When the gas-phase ligand exchange Co(tmeda)Cl2 + SiH(CH3)3 → CoH(tmeda)Cl + SiCl(CH3)3 (tmeda: tetramethylethylenediamine) is calculated with ωB97X-D3(BJ), the reacting Co-Cl bond length in reactant 1 is 2.21 Å, the Co–Cl Mayer bond order in the first reactant (reacting bond) is 0.85, the Co Hirshfeld charge (first reactant) is 0.26 e, the second reactant's reacting Si–H bond length is 1.49 Å, the Mayer bond order of the second reactant's reacting silicon–hydrogen bond is 0.94 and the q_Hirshfeld(Si) in reactant 2 is 0.36 e.